DFT results

* Y<sub>3</sub>Cd<sub>4</sub>Al<sub>2</sub> (C2/m, monoclinic): DFT (PBEsol) formation enthalpy -0.41 eV/atom
* MnIrCoPb (F-43m, cubic): hybrid DFT (HSE06) formation enthalpy -0.11 eV/atom
* Re<sub>4</sub>Se<sub>5</sub>Te<sub>3</sub> (P3m1, trigonal): rev-vdW-DF2 (remark: doubtful: it relaxed to a cell whose proportions differ from the given one's by over 8%) formation enthalpy 0.05 eV/atom
* Ir3AlCu2 (P4mm): DFT (r2SCAN) formation enthalpy -0.21 eV/atom
* MgAl<sub>2</sub>SiO<sub>6</sub> (R3, rhombohedral): SevenNet-l3i5 (machine-learned potential) formation enthalpy -2.84 eV/atom
* Zn<sub>5</sub>S<sub>2</sub>Se<sub>2</sub>Te (P-1, triclinic): hybrid DFT (HSE06) (remark: doubtful: it includes the strain energy of another functional's geometry) formation enthalpy -0.52 eV/atom
* silver bismuth ditelluride (R-3m, rhombohedral), started as P-3m1: DFT-LDA formation enthalpy -0.13 eV/atom
* BaLa<sub>2</sub>O<sub>4</sub> (Cmcm, orthorhombic): SevenNet-l3i5 (machine-learned potential) formation enthalpy -3.16 eV/atom
* Ag2ZnSiS2Te2 (Pm): DFT (PBEsol) formation enthalpy -0.24 eV/atom
* Ba2IrAu (R3m): DFT (r2SCAN) (remark: doubtful) formation enthalpy -0.37 eV/atom
* Ti5Cr3C2N2 (C2): N12 (remark: doubtful: it includes the strain energy of another functional's geometry) formation enthalpy -0.64 eV/atom
* LaV<sub>2</sub>Si<sub>2</sub>C (P4/mmm, tetragonal): DFT (PBEsol) formation enthalpy -0.67 eV/atom